DFT results

## rhombohedral Cs4CaNi3F12 (space group R-3m, #166)
r2SCAN+U results
V/N: 16.8 Å^3/atom